Within ωB97X-D3(BJ), the transition state of the gas-phase ligand exchange MoO2Cl2 + Al(C2H5)3 → MoO2(C2H5)Cl + Al(C2H5)2Cl (singlet path) is found to have an interatomic distance R(Al-Cl) of the incipient bond of 4.30 angstrom and a MBO of the forming Al–Cl bond of 0.00.

the product complex of the gas-phase ligand exchange HfCl4 + Al(N(CH3)2)3 → Hf(N(CH3)2)Cl3 + Al(N(CH3)2)2Cl (singlet) was studied in ωB97X-D3(BJ), where its Al-Cl bond distance (bond that forms during the reaction) equals 2.13 angstrom and its Al–Cl Mayer BO (bond made in the reaction) equals 1.16.

Within ωB97X-D3(BJ), the gas-phase ligand exchange Al(CH3)2Cl + BH3 → AlH(CH3)2 + BH2Cl is found to have a d(Al-Cl) for the reacting bond of reactant 1 of 2.11 angstrom, a Mayer bond order (MBO) of the reactive Al–Cl bond in the first reactant of 1.14, a Hirshfeld charge of Al in the first reactant of 0.58 e, a B–H interatomic distance for the bond undergoing reaction in the second reactant of 1.20 angstrom, a Mayer bond index for the B-H bond that reacts in the second reactant of 0.98 and a Hirshfeld charge of the boron atom in the second reactant of 0.18 e.

an intermediate of the gas-phase ligand exchange BCl3 + Al(N(CH3)2)3 → BCl2N(CH3)2 + Al(N(CH3)2)2Cl (singlet, with both the old and the new bonds) was studied in ωB97X-D3(BJ), where its Al-Cl bond distance (bond that forms during the reaction) equals 2.30 angstrom and its Al–Cl Mayer BO (bond made in the reaction) equals 0.64.